First-principles data

1. ScZnGa5 (space group P4/mmm), neutral Zn vacancy, 28-atom cell: PBEsol DOS within ~0.4 eV of EF 0.360 states/eV per atom